First-principles data

Sc3Se2S (Immm, No. 71)
functional: r2SCAN meta-GGA
formation energy: -1.92 eV per atom